Calculated properties

At the GAM level, Al2Ga2P3As (space group Fmm2) shows a volume of 21 Å³ per atom.